First-principles data

r2SCAN gives AgCdVO₄ (space group Fdd2, #43) a ρ of 5.83 g/cc, a formation energy with respect to competing phases of 37 meV/atom and an atomisation energy per atom of 4.58 eV/atom.